| Compound | Space group | Theory | Result |
|---|---|---|---|
| Sb4Se3S3 | P21/m | a model fitted to full electron-phonon transport (PBEsol, on bands fitted to HSE06's, with spin-orbit coupling) | maximum p-type power factor (direction-averaged, from a model fitted to full matrix elements) 3.6 μW/(cm K²) |
| Bi3InS6 (bismuth indium sulfide) | R3m | r²SCAN's bands fitted to HSE06's (with spin-orbit coupling) | bandgap of the input band structure (HSE06 with SOC) 0.80 eV |